At the r2SCAN level, GaTeBr [Pnnm] (carriers: electrons, per-atom: 0.05) (remark: the doped crystal may be unstable) shows a SC transition temperature (r2SCAN, electron-doped, 0.05 e⁻/atom) of 18.1 K, a superconducting T$_{c}$ from an anisotropic r2SCAN calculation with 0.05 extra electrons/atom of 18.3 K, a r2SCAN electron-phonon coupling constant λ at a doping of 0.05 electrons per atom of 3.49 and an α²F-weighted log-average phonon energy from r2SCAN with 0.05 excess electrons per atom of 5.5 meV.

At the r2SCAN+U level, SnWO$_{4}$ [Pnna] (temperature: 300) shows a κ$_{L}$ along c at room temperature (r2SCAN+U, phonon BTE) of 1.72 W/(m K).

At the r2SCAN+U level, CuZnVO$_{4}$ [R$\bar{3}$] shows a calculated smallest direct band-gap energy E$_{g}$,dir of 1.44 eV.

At the r2SCAN level, YBe$_{3}$O$_{3}$F$_{3}$ (11$\bar{2}$3) [R3] shows an E$_{surf}$ of 0.88 J/m2.

According to r2SCAN, the (0001) surface of KNbS2 [P63/mmc] has an E$_{surf}$ of 0.54 J/m2.

According to r2SCAN, Fe$_{3}$O$_{2}$(O$_{2}$)$_{3}$ (10$\bar{1}$4) [R$\bar{3}$m] has an E$_{surf}$ of 0.47 J/m2.

According to r2SCAN, InNb$_{6}$S$_{8}$ [P$\bar{6}$] has a ρ$_{calc}$ of 5.60 g/cm^3, an energy relative to the most stable decomposition products of 0 meV per atom, a cohesive energy of 5.51 eV/atom and a DOS at the Fermi level of 0.20 per eV per atom.

At the r2SCAN level, KNiOF$_{2}$ [P4$_{2}$/mmc] shows a maximum local moment m$_{max}$ of 1.90 Bohr magnetons, a J$_{s}$ of 0.00 T, an absolute value of the spin polarization at E$_{F}$ of 0.00 % and an energy advantage of parallel spin alignment over the best alternative arrangement of -87 meV per magnetic atom.

At the HSE06 level, Zn3Sn4O7 [Cmc21] shows a cell volume per atom of 17.2 Å3/atom.

According to G0W0 from r2SCAN (with r2SCAN's spin-orbit coupling added), ZnBeTe$_{2}$ [I$\bar{4}$2d] has a calculated G0W0+SOC direct band gap of 2.95 eV and a calculated E$_{g}$,dir − E$_{g}$ (G0W0+SOC) of 0.04 eV.

At the r2SCAN level, BiNbO$_{4}$ [Pnna] shows a ρ$_{calc}$ of 7.24 g/cm^3, an energy relative to the most stable decomposition products of -38 meV per atom and a cohesive energy of 5.65 eV/atom. Measurements on BiNbO4 (phase not stated) find a density of 7.297 g/cm³ (from XRD lattice parameters).

According to r2SCANh, V$_{2}$Mo$_{2}$O$_{11}$ [P1] has a formation energy of -2.22 eV/atom.

At the an optimally tuned hybrid (PBE-based) level, CaCd$_{2}$P$_{2}$ [P$\bar{3}$m1] shows an optimally tuned short-range exact-exchange fraction of 19.0 % and a spread of the Wannier function used for tuning of 3.89 Å².

According to PBEsol, with the gap widened to HSE06's, GaVO$_{4}$ [Cmcm] (carriers: holes) has an ε$_{∞}$ (scissor-corrected to the HSE06 gap) of 3.9 and an ε$_{static}$ (E$_{g}$ widened to the HSE06 value) of 10.4.

According to r2SCAN, ZnNi$_{2}$O$_{3}$ (10$\bar{1}$2) [P$\bar{3}$m1] has a VBM depth below vacuum of 4.80 eV.

At the HSE06 level, Be5PoTe4 [R3m] shows a calculated energy band gap of 2.32 eV.

At the strained cells' levels (r2SCAN, without spin-orbit coupling) level, In$_{2}$Ga$_{2}$SiTe$_{4}$ [C2] (temperature: 600, bands: hse06, carriers: electrons, doping: 19) shows a conduction-band deformation potential of 3.5 eV.

According to HSE06, Cu3AsS3 [R3c] has a calculated energy band gap of 1.91 eV. In the lab, Cu3AsS3 (phase not stated) shows a band gap of 1.0 eV.

According to HSE06, CaInGaO$_{4}$ [Pnma] has a formation energy of -2.13 eV/atom.

At the r2SCAN level, InAlSb2 [I-42d] shows an ε$_{inf}$ of 12.02.

At the a constant relaxation time in r2SCAN with spin-orbit coupling level, HgWS$_{2}$ [P$\bar{3}$m1] (temperature: 300) shows an undoped Seebeck coefficient at room temperature of 48 uV/K.

At the r2SCAN level, AlC$_{6}$As [P6$_{3}$mc] (remark: without LO-TO splitting) shows an ω$_{max}$(Γ) of 2088 1/cm.

At the r2SCAN level, TiNi4H [P4/mmm] shows a ρ$_{calc}$ of 8.11 g/cm^3, an energy relative to the most stable decomposition products of 17 meV per atom, a cohesive energy of 4.57 eV/atom and a DOS at the Fermi level of 0.16 per eV per atom.

According to r2SCAN, HgAs$_{2}$ (110) [I4$_{1}$22] has an E$_{surf}$ of 0.31 J/m2.

At the phonons at Γ and the response to a field (r2SCAN+rVV10) level, BeTe [F$\bar{4}$3m] (temperature: 900, bands: hse06, carriers: electrons, doping: 19) shows a zero-frequency dielectric constant ε(0) given to AMSET of 8.1 and an effective PO phonon energy ħω_PO of 62 meV.

At the r2SCAN level, CaV$_{4}$O$_{11}$ [Cmcm] shows a bulk modulus K of 34 GPa.

According to r2SCAN+rVV10, the (11-20) surface of Zr2Co2SnTe [R3m] (no spin) has an E$_{surf}$ of 2.00 J/m2.

At the r2SCAN level, ThVN$_{3}$ [C2/c] shows a shear modulus G of 48 GPa and a modulus of elasticity of 130 GPa.

According to r2SCAN, the (021) surface of LaSiSb [Cmcm] has an E$_{surf}$ of 0.72 J/m2.

According to r2SCAN+U, from the elastic constants, CrIr$_{2}$V$_{3}$O$_{12}$ [Imm2] has a compressional wave speed in the polycrystal of 5.54 km/s, a polycrystalline transverse sound velocity of 3.03 km/s and a Debye temperature θ$_{D}$ calculated from elastic constants of 436 K.

At the r2SCAN level, Ca3SnBr3 [Pm-3m] shows a ρ$_{calc}$ of 3.47 g/cm^3, an energy relative to the most stable decomposition products of 140 meV per atom, a cohesive energy of 3.55 eV/atom and a DOS at the Fermi level of 0.56 per eV per atom.

According to PBEsol, K$_{2}$LiAsO$_{4}$ [P2$_{1}$/c] has a cell volume per atom of 15.9 Å3/atom.